Ca2B2SiO7 (P-421m), Cl substituting for O (next to 2 B), 1 in 28
functional: DFT (r2SCAN)
computed largest gap near EF: 5.947 eV
computed energy gap between occupied and unoccupied states: 0.000 eV

(100)-oriented Cu₂Zn₃ surface (#43), 8.7-Å-thick slab
functional: DFT-PBEsol
computed VBM–CBM gap: 0.0 eV

CuFeCo₄Se₈ (#119), neutral Fe_Co defect, 28-atom supercell, referenced to the pure elements
functional: hybrid DFT (HSE06)
remark: not the ground state; doubtful: it includes the strain energy of another functional's geometry
ΔEf: 0.6 eV

Ge6TeSe2S3 (P1)
functional: DFT-PBEsol
E_form: -0.2 eV per atom

Sr₂ZrMnO₆ (#225), S_O defect, on 1 of 24 sublattice sites
functional: PBEsol+U
remark: not the ground state
cell spin magnetic moment: 12 μB
largest local magnetic moment (spin contribution): 3.043 μB

CdHg5Te6 (P3m1), neutral Te vacancy (site 5 of 6), 36-atom cell, from the pure elements
functional: PET-OMat-S (machine-learned potential)
ΔEf: 1.2 eV

PtBrCl₂ (#15)
functional: DFT (r2SCAN)
E_form: -0.5 eV per atom

(10-10)-oriented LiIrF₆ surface (#148), 4.5-Å-thick slab
functional: DFT-PBEsol
D(E) averaged from about 0.2 eV below to about 0.2 eV above EF: 0.776 states/eV per atom
spin polarization ratio near the Fermi energy: -99.99 %
largest local magnetic moment (spin contribution): 0.985 μB

SmCo₂Ge₂ (#139)
functional: DFT (r2SCAN)
remark: doubtful: it includes the strain energy of another functional's geometry
E_form: -0.5 eV per atom

(100)-oriented Sn₃Ge₂Si surface (#119), H-passivated thin film, t = 6.5 Å
functional: r2SCAN+D3(BJ)
electron affinity χ: 3.3 eV

PtAgF₄ (#69), Cd_Ag defect, on 1 of 4 sublattice sites
functional: MACE-MPA-0 (machine-learned potential)
substitution energy: -2.8 eV

SrCaPtAl (#160), Au_Pt defect, 7.69% Au substitution
functional: DFT-PBEsol
D(E) averaged from about 0.4 eV below to about 0.4 eV above EF: 0.790 states/eV per atom